| formula | space group | functional | result |
|---|---|---|---|
| Cl2Cs5FO | Cmc21 | r²SCAN+rVV10 | n(Cs 5p) per atom summed over filled states 5.9; barycentre of the filled part of the Cs 5p band referenced to the valence band edge E_v -8.90 eV; n(O 2p) per atom summed over filled states 5.4; barycentre of the filled part of the O 2p band referenced to the valence band edge E_v -0.18 eV; n(Cl 3p) per atom summed over filled states 5.8; barycentre of the filled part of the Cl 3p band referenced to the valence band edge E_v -3.74 eV |
| As2Te2O9 | Cc | r2SCAN meta-GGA | n(As 4s) per atom summed over filled states 0.5; barycentre of the filled part of the As 4s band referenced to the valence band edge E_v -9.10 eV; n(As 4p) per atom summed over filled states 1.2; barycentre of the filled part of the As 4p band referenced to the valence band edge E_v -5.18 eV; n(Te 5s) per atom summed over filled states 1.5; barycentre of the filled part of the Te 5s band referenced to the valence band edge E_v -8.24 eV |
| CeAg2Si2 (cerium silver silicide) | I4/mmm | r2SCAN meta-GGA | n(Ce 5d) per atom summed over filled states 2.3; DOS-weighted average of E − E_F over occupied Ce 5d states -2.77 eV; n(Ce 4f) per atom summed over filled states 1.1; DOS-weighted average of E − E_F over occupied Ce 4f states -0.56 eV; n(Ag 4d) per atom summed over filled states 9.7; DOS-weighted average of E − E_F over occupied Ag 4d states -5.64 eV |
| Cu2CdGeTe2S2 | C2 | r2SCAN meta-GGA | n(Cu 3d) per atom summed over filled states 9.8; barycentre of the filled part of the Cu 3d band referenced to the valence band edge E_v -2.11 eV; n(Cd 4d) per atom summed over filled states 10; barycentre of the filled part of the Cd 4d band referenced to the valence band edge E_v -9.09 eV; n(Ge 4s) per atom summed over filled states 1.4; barycentre of the filled part of the Ge 4s band referenced to the valence band edge E_v -10.03 eV |
| La4YTe5 (lanthanum yttrium telluride) | I4/m | r²SCAN+rVV10 | n(Te 5p) per atom summed over filled states 4.4; DOS-weighted average of E − E_F over occupied Te 5p states -4.13 eV |
| FeMo2Te4 | P1 | r²SCAN+rVV10 | n(Te 5p) per atom summed over filled states 4.2; DOS-weighted average of E − E_F over occupied Te 5p states -3.15 eV |
| Zr-Nb-Ru compound ZrNb5Ru6 | P2/m | r2SCAN meta-GGA | n(Zr 4d) per atom summed over filled states 2.9; DOS-weighted average of E − E_F over occupied Zr 4d states -3.15 eV; n(Nb 4d) per atom summed over filled states 4.0; DOS-weighted average of E − E_F over occupied Nb 4d states -2.89 eV; n(Ru 4d) per atom summed over filled states 7.3; DOS-weighted average of E − E_F over occupied Ru 4d states -2.91 eV |
| CrF4 (chromium fluoride) | P21/c | r²SCAN+U+rVV10 | n(Cr 3d) per atom summed over filled states 3.7; barycentre of the filled part of the Cr 3d band referenced to the valence band edge E_v -3.70 eV; n(F 2p) per atom summed over filled states 5.5; barycentre of the filled part of the F 2p band referenced to the valence band edge E_v -3.58 eV |
| AgNi2GaF8 (silver nickel gallium fluoride) | Cmmm | r²SCAN+U | n(Ga 4p) per atom summed over filled states 0.5; barycentre of the filled part of the Ga 4p band referenced to the valence band edge E_v -7.05 eV; n(F 2p) per atom summed over filled states 5.7; barycentre of the filled part of the F 2p band referenced to the valence band edge E_v -5.51 eV |
| Ti3Ta2C4 (titanium tantalum carbide) | C2/m | r2SCAN meta-GGA | n(Ti 3d) per atom summed over filled states 2.8; DOS-weighted average of E − E_F over occupied Ti 3d states -3.12 eV; n(Ta 5d) per atom summed over filled states 3.8; n(C 2p) per atom summed over filled states 3.3; DOS-weighted average of E − E_F over occupied C 2p states -3.93 eV |
| RbKMoS4 | P21/m | r²SCAN+rVV10 | n(Rb 4p) per atom summed over filled states 6.0; barycentre of the filled part of the Rb 4p band referenced to the valence band edge E_v -9.95 eV; n(K 3p) per atom summed over filled states 6.0; barycentre of the filled part of the K 3p band referenced to the valence band edge E_v -12.79 eV; n(Mo 4d) per atom summed over filled states 4.9; n(S 3p) per atom summed over filled states 4.6 |
| Mg2Ru5GaP2 (magnesium ruthenium gallium phosphide) | P4/mbm | r2SCAN meta-GGA | n(P 3p) per atom summed over filled states 3.3; DOS-weighted average of E − E_F over occupied P 3p states -5.68 eV |
| Ba3Ag2P4 | C2/m | r²SCAN+rVV10 | n(Ba 5p) per atom summed over filled states 6.0; DOS-weighted average of E − E_F over occupied Ba 5p states -14.19 eV; n(Ag 4d) per atom summed over filled states 9.8; DOS-weighted average of E − E_F over occupied Ag 4d states -5.98 eV; n(P 3p) per atom summed over filled states 4.2; DOS-weighted average of E − E_F over occupied P 3p states -3.66 eV |
| NaZnUN3 (sodium zinc uranium nitride) | P21/m | r2SCAN meta-GGA | n(N 2p) per atom summed over filled states 4.0; barycentre of the filled part of the N 2p band referenced to the valence band edge E_v -2.30 eV |
| Cu9Se8 (copper selenide) | R3m | r2SCAN meta-GGA | n(Cu 3d) per atom summed over filled states 9.6; DOS-weighted average of E − E_F over occupied Cu 3d states -2.57 eV; n(Se 4p) per atom summed over filled states 4.8; DOS-weighted average of E − E_F over occupied Se 4p states -3.37 eV |
| C13H10O4 | P-1 | r²SCAN+rVV10 | n(C 2p) per atom summed over filled states 2.7; barycentre of the filled part of the C 2p band referenced to the valence band edge E_v -5.10 eV; n(H 1s) per atom summed over filled states 0.6; barycentre of the filled part of the H 1s band referenced to the valence band edge E_v -5.67 eV; n(O 2p) per atom summed over filled states 4.5; barycentre of the filled part of the O 2p band referenced to the valence band edge E_v -4.26 eV |